We ran r2SCAN+rVV10 on one NO molecule in hydrogenated amorphous carbon (a-C:H) with 36% H (modelled as C96H54) (at one cell's bottleneck, in a ring of 17 C atoms, centred 1.46 Å from the nearest atom of the undisturbed glass, closest contact N to H 1.98 Å) (remark: the glass is a bond-switching model; the search can miss sites where the gas takes an electron or reacts; a lower path may be missing) and found that its length of the hop over the barrier is 3.0 Å, its largest net move of an atom of the glass in the hop over the barrier is 0.7 Å, its barrier of that single hop from its shallower side (at coarser settings) is 0.34 eV and its barrier of that single hop from its deeper side (at coarser settings) is 0.96 eV. We ran ωB97X-D3(BJ) on the reactant adduct in the vapor-phase protolysis step TiF$_{4}$ + H$_{2}$O$_{2}$ → Ti(OOH)F$_{3}$ + HF (singlet) and found that its entropy at 298 K and 1 bar relative to the separated reactants is -138.6 J/(mol K) and its total Hirshfeld charge on the first reactant's atoms is -0.16 e. When EtSH adsorbed on hydroxylated hexagonal La2O3(0001), with 10.0 OH per nm² (coverage 0.83 per nm², reacted: split into C2H5S (on La) and H (on O), 1 S-H bond opened) is calculated with HSE06-D3//r2SCAN+rVV10 (remark: not checked against measurements; one of several forms of this termination; the surface is metastable, as it has a lower form; other products may be lower), the reactive adsorption energy from the gas (negative if exothermic) is -1.41 eV. When hydrogen interstitial close to the amorphous HfO$_{2}$/amorphous InGa$_{3}$Zn$_{2}$O$_{8}$ interface (0.9 Å into the amorphous InGa3Zn2O8 from interface 1, bonded to 1 O at charge +1, bonded to 1 O at charge -1) is calculated with HISS (remark: one site in one model; shallow levels aren't counted), the stable charge across the gap of amorphous InGa3Zn2O8 is 1 e. We ran r2SCAN+rVV10 on the reaction Co* + 2 Cl* + CH4(g) → CoCl(CH3)(g) + HCl(g) at the added Co atom (originally bonded to 4 Cl) on CoCl$_{2}$(10$\bar{1}$4) + 1 CoCl$_{2}$ unit (1.49 nm² cell) (remark: this method missed its lab check on which materials etch) and found that its overall reaction energy per atom removed is 3.37 eV. When originally adsorbate-free Ge(100) with buckled dimer rows in p(2×2) order, with 12.5 H nm⁻² added by adsorption (1.28 nm² cell) is calculated with r2SCAN+rVV10 (remark: a rebuilt layer, which a real surface needn't reach; from a provisional projection), the mean ICOHP of the intact back bonds to Ge before the modification (surface Ge bonded to 1 H of the added atoms) is -4.96 eV and the mean ICOHP of the intact back bonds to Ge after the modification (surface Ge bonded to 1 H of the added atoms) is -5.23 eV. When Ru(PF$_{3}$)$_{5}$ adsorbed on Ru(0001) with an O precoverage of 7.5 nm⁻² (1.59 nm² cell) is calculated with rev-vdW-DF2, the longest Ru-P bond length within the adsorbate is 2.26 Å and the longest F-P bond length within the adsorbate is 1.60 Å. We ran one-shot HSE06 on r2SCAN+rVV10 orbitals and geometries on a freestanding ZrO$_{2}$ membrane with (010) faces and 5 cation layers, derived from the polar oIII polymorph (Pca2_1) (polar axis c, bare) (remark: not checked against measurements; it may have no barrier to the lower form; only metastable) and found that its surface energy (mean of both faces) is 1.82 J/m² and its energy relative to the bulk monoclinic (P21/c) phase is 671.0 meV per cation.